Computed values

Within r²SCAN, tetragonal NbCo2Pt (space group I-4m2) is found to have a density ρ of 12.43 g/cm3, a ΔE vs. competing phases of 47 meV per atom, a cohesive energy of the solid of 5.70 eV/atom and a total density of states (TDOS) at EF of 0.49 per eV per atom.
monoclinic Na2TlInF6 (space group Pc) was studied in r²SCAN, where its density ρ equals 5.32 g/cm3, its ΔE vs. competing phases equals 23 meV per atom and its cohesive energy of the solid equals 3.92 eV/atom.
Within r2SCAN+rVV10, skutterudite CoAs3 is found to have a density ρ of 6.90 g/cm3, a ΔE vs. competing phases of -75 meV per atom and a cohesive energy of the solid of 3.85 eV/atom. In the lab, it shows a density of 6.82 g/cm³ (skutterudite, 298 K, X-ray density).
tetragonal YFe4 (space group I4/mmm) was studied in GGA-PBE, where its density ρ equals 7.03 g/cm3, its cohesive energy of the solid equals 4.75 eV/atom and its total density of states (TDOS) at EF equals 0.69 per eV per atom.
Within r2SCAN+U, triclinic Na2Mn3O7 (space group P-1) is found to have a density ρ of 3.91 g/cm3 and a ΔE vs. competing phases of -59 meV per atom.
1T-Gd2CBr2 was studied in PBE+D3, where its density ρ equals 6.71 g/cm3.
tetragonal Tl2InAlSe4 (space group I-42m) was studied in r2SCAN+rVV10, where its density ρ equals 6.68 g/cm3, its ΔE vs. competing phases equals 2 meV per atom and its cohesive energy of the solid equals 3.51 eV/atom.
orthorhombic VO(OH) (space group Pca21) was studied in r2SCAN+rVV10, where its density ρ equals 4.27 g/cm3, its ΔE vs. competing phases equals 6 meV per atom and its cohesive energy of the solid equals 5.35 eV/atom. In the lab, VO(OH) (montroseite, Pnma) shows a density of 4 g/cm³.
Within GGA-PBE, ScBe2 (space group Fd-3m) is found to have a density ρ of 2.71 g/cm3, a ΔE vs. competing phases of 81 meV per atom, a cohesive energy of the solid of 3.93 eV/atom and a total density of states (TDOS) at EF of 0.54 per eV per atom.
hexagonal Sb2O3 (space group P63) was studied in GGA-PBE, where its density ρ equals 2.55 g/cm3, its ΔE vs. competing phases equals 30 meV per atom and its cohesive energy of the solid equals 4.20 eV/atom. Experiment gives Sb2O3 (phase not stated) a density of 5.75 g/cm³ (pigment, from specific gravity) and a cohesive energy of 4.14 eV per atom (heats of formation).
hexagonal LaAuGe (space group P-6m2) was studied in r²SCAN, where its density ρ equals 9.36 g/cm3, its ΔE vs. competing phases equals 30 meV per atom, its cohesive energy of the solid equals 4.69 eV/atom and its total density of states (TDOS) at EF equals 0.61 per eV per atom.
Within r²SCAN, Li2ReO3 (space group C2/c) is found to have a density ρ of 8.22 g/cm3, a ΔE vs. competing phases of 57 meV per atom and a cohesive energy of the solid of 5.11 eV/atom.
Within r²SCAN, orthorhombic Cu4SbTe3 (space group Pmm2) is found to have a density ρ of 6.72 g/cm3, a cohesive energy of the solid of 3.13 eV/atom and a total density of states (TDOS) at EF of 0.343 per eV per atom.
CsCl-type ScAs (space group Pm-3m) was studied in r²SCAN, where its density ρ equals 5.15 g/cm3, its cohesive energy of the solid equals 4.44 eV/atom and its total density of states (TDOS) at EF equals 0.474 per eV per atom. In the lab, ScAs (Fm-3m) shows a cohesive energy of 945 kJ/mol (heats of formation).
Within r²SCAN, cubic DyS (space group Fm-3m) is found to have a density ρ of 7.75 g/cm3, a ΔE vs. competing phases of -46 meV per atom and a total density of states (TDOS) at EF of 0.42 per eV per atom.
Within r2SCAN+rVV10, monoclinic NaFe2F6 (space group Cm) is found to have a density ρ of 3.61 g/cm3, a cohesive energy of the solid of 4.47 eV/atom and a total density of states (TDOS) at EF of 0.334 per eV per atom.
Within r2SCAN+U, monoclinic FeO(OH) (space group Cm) is found to have a density ρ of 3.32 g/cm3 and a ΔE vs. competing phases of 80 meV per atom. Experimentally, FeO(OH) (goethite (α), Pnma) has a density of 4.3 g/cm³.
Within r²SCAN, tetragonal TlSe (space group I4/mcm) is found to have a density ρ of 8.01 g/cm3, a ΔE vs. competing phases of -14 meV per atom and a cohesive energy of the solid of 2.68 eV/atom. When it is measured, the density is 8.15 g/cm³ (tetragonal).
rhombohedral Pb2SbTe2 (space group R-3m) was studied in r2SCAN+rVV10, where its density ρ equals 7.94 g/cm3, its ΔE vs. competing phases equals 56 meV per atom and its cohesive energy of the solid equals 3.14 eV/atom.
Within r²SCAN, monoclinic Li2MnO3 is found to have a density ρ of 3.95 g/cm3, a ΔE vs. competing phases of -83 meV per atom and a cohesive energy of the solid of 4.74 eV/atom. In the lab, it shows a density of 3.868 g/cm³ (monoclinic C/2m, powder, pycnometry).
Within r2SCAN+rVV10, rhombohedral CuWCl6 (space group R3) is found to have a density ρ of 4.10 g/cm3, a ΔE vs. competing phases of 19 meV per atom and a cohesive energy of the solid of 3.53 eV/atom.
Within r²SCAN, Pt2B (space group Pc) (no spin) is found to have a density ρ of 16.71 g/cm3, a cohesive energy of the solid of 6.11 eV/atom and a total density of states (TDOS) at EF of 0.328 per eV per atom.
Within r²SCAN, cubic antiperovskite Ca3SbN is found to have a density ρ of 3.74 g/cm3 and a cohesive energy of the solid of 4.02 eV/atom.
cubic NaMnF3 (space group Pm-3m) was studied in r2SCAN+U, where its density ρ equals 3.16 g/cm3 and its ΔE vs. competing phases equals 112 meV per atom. Measurements on NaMnF3 (Pnma) find a density of 3.492 g/cm³ (X-ray density).